one N2 molecule on unsupported graphene with a divacancy whose 4 dangling-bond sites are occupied by N in place of C (at the maximum of the minimum-energy path through the sheet) was studied in r²SCAN+rVV10 (remark: the gas bonds to the opening on its way, and may stay there; the molecule splits and forms again on the way), where its distance of its centre of mass from the sheet's mid-plane equals 0.57 Å, its lateral distance of its centre of mass from the defect's centre equals 0.19 Å, its acute angle between the molecule's axis and the sheet's normal equals 56 degrees, its Bader charge of the molecule equals -0.12 e, its shortest distance from the molecule's N to the sheet's N equals 1.43 Å and its N-N bond length in the molecule equals 1.360 Å.